Simulation summary

r2SCAN+rVV10 gives a free-standing HfO2 slab (parent phase: antipolar orthorhombic Pbca, orientation: (011), cation layers: 8) (indexed on a 10.0 × 5.2 × 5.0 Å cell, with 3 H2O taken up on each face per 72 Å² cell) (remark: not checked against measurements; sensitive to the arrangement of H) an absolute difference in E_vac between the top and bottom surfaces of 0.01 eV and an ionisation energy minus that of the adsorbate-free film (taken from the bulk valence band edge, mean of both sides) of -0.12 eV.
PBEsol on r2SCAN+rVV10 geometries gives a free-standing (010) film of 6 cation layers cut from polar orthorhombic (Pca21) ZrO2 (polar axis c, with 2 × (O replaced by NH) on each face per 27 Å² cell) (remark: not checked against measurements; sensitive to the arrangement of H) an absolute difference in E_vac between the top and bottom surfaces of 0.00 eV.
r2SCAN+rVV10 predicts that an m-Hf0.5Zr0.5O2 (111) slab in vacuum (P21/c, 5 cation layers) (Hf and Zr in alternate planes, with 1 HF taken up on each face per 49 Å² cell) (remark: not checked against measurements; sensitive to the arrangement of H) has an absolute difference in E_vac between the top and bottom surfaces of 0.02 eV and an ionisation energy minus that of the adsorbate-free film (taken from the bulk valence band edge, mean of both sides) of 0.41 eV.